Simulation summary

Task: estimate the rev-vdW-DF2 result for Ni(CH2CHCH2)Cp adsorbed on Ni/Si-terminated NiSi(111) precovered with 7.8 Ni per nm² (1.16 nm² cell).
Answer: shortest interfacial Ni–Si bond, adsorbate Ni to surface Si 2.18 Å, shortest Ni_ads–Ni_surf distance 2.42 Å, shortest interfacial C–Ni bond, adsorbate C to surface Ni 2.04 Å, longest Ni–C bond in the adsorbed species 2.25 Å and maximum C-C bond length within the adsorbate 1.48 Å